DFT results

PBEsol, quasi-harmonic to first order gives Al3RhO6 (R3, no. 146) a direction-averaged linear CTE at room temperature from PBEsol of 5.6 ppm/°C, a DFT-PBEsol average linear TEC in the range 300–1000 K of 7.5 ppm/°C, a Grüneisen γ (PBEsol, 300 K) of 1.28 and an isochoric thermal pressure coefficient at room temperature calculated with the PBEsol functional of 3.94 MPa/K. PBEsol, quasi-harmonic to first order predicts that BaZnBr4 (P-421c, no. 114) has a direction-averaged linear CTE at room temperature from PBEsol of 32.6 ppm/°C and a Grüneisen γ (PBEsol, 300 K) of 0.86.